First-principles data

Task: estimate the r2SCAN+rVV10 result for a substrate-free Hf<sub>0.5</sub>Zr<sub>0.5</sub>O<sub>2</sub> film with a thickness of 6 cation layers, cut parallel to the (001) plane of the polar Pca21 crystal (P along c, Hf and Zr ordered on alternate planes, adsorption of 1 × (F⁻ on the positive side, H⁺ on the negative side) per 26 Å²) (remark: not checked against measurements; rough, as the bare film leaves this phase).
Answer: HF adsorption energy per pair of charges placed on the faces, relative to the clean slab (negative if exothermic) -1.298 eV

Q: What does one-shot HSE06 on r2SCAN+rVV10 orbitals and geometries give for a substrate-free HfO<sub>2</sub> film with a thickness of 6 cation layers, cut parallel to the (001) plane of the polar Pca21 crystal (polar c axis, 1 O replaced by 2 F apiece on each surface per 26 Å² cell, faces labeled by the as-cut polarization) (remark: not checked against measurements; the film left that phase as it relaxed, and what it became depends on the search; rough, as the bare film leaves this phase)?
A: The E(products) − E(reactants) per O replaced by 2 F when the clean slab reacts with HF and liberates H<sub>2</sub>O is -2.623 eV.

Q: What does r2SCAN+rVV10 give for a substrate-free ZrO<sub>2</sub> film with a thickness of 6 cation layers, cut parallel to the (011) plane of the polar Pca21 crystal (c as polar axis, F⁻ bound to the positive polar surface and F on O sites of the negative one, areal density 1 per 38 Å² each) (remark: not checked against measurements; the bare film is only metastable)?
A: The reaction energy ΔE<sub>r</sub> of the bare film with HF, releasing H<sub>2</sub>O, per pair of charges placed on the faces (negative if exothermic) is -4.175 eV and the ionisation energy minus that of the adsorbate-free film (taken from the bulk valence band edge, mean of both sides) is 1.05 eV.